Calculated properties

According to HSE06, Na<sub>2</sub>RbAsO<sub>4</sub> [#23] has a calculated band gap E<sub>g</sub> of 5.4 eV.
According to r2SCAN, the (110) surface plane of RuTi<sub>2</sub> [#63] (8.9 Å thin film) has a mean nearest-neighbour distance of 2.506 Å, a z<sub>max</sub> − z<sub>min</sub> of the slab's atomic positions of 8.058 Å and a closest atom–atom distance of 2.415 Å.